crystal	space group	theory	remark	ω_max(Γ) [1/cm]
triclinic CH8N4O4Se	P-1	MACE-MPA-0+D3(BJ) (machine-learned potential)	without LO-TO splitting	3351
hexagonal Zn4Mg3Si2	P-62m	PET-OMAD-S (machine-learned potential)	without LO-TO splitting	298
tetragonal Al5Ir2Ti	I4/mmm	MACE-MPA-0 (machine-learned potential)	without LO-TO splitting	330
monoclinic CrVP8	C2	PET-OMat-S (machine-learned potential)	without LO-TO splitting	482